crystal, system, method, remark, result
amorphous SiO2 surface with 4.1 OH groups per nm², "band of the Si-O stretch of OH bonded to Si (mixed with the antisymmetric Mo-O stretch of O bonded to Mo and Si; Si-O stretch of O bonded to Mo and Si; the lower in wavenumber of 2 such; one mode per cell) at the reacting site after the step O-H* + O-MoCl4* → (O)2MoCl3* + HCl (earlier: MoCl5 binds at O-H and loses Cl as HCl), cell area 1.5 nm²", r2SCAN+rVV10, "one small patch, and a learned potential made the glass; the product may have lower forms", average length of the stretching bonds 1.615 Å; Cartesian IFC between the bonded atoms in the bond direction 28.5 eV/Å²; proportion of the band due to the named motion 32 %
Si(110) surface with all other sites capped by H, "band of the symmetric Si-H stretch of SiH2 bonded to Cl and Si (one mode per cell) at the reacting site after the step SiH2Cl2(g) → SiH2Cl* + Cl* (at two bonded surface atoms (bare Si and bare Si)), cell area 1.3 nm²", rev-vdW-DF2, the product may have lower forms, average length of the stretching bonds 1.492 Å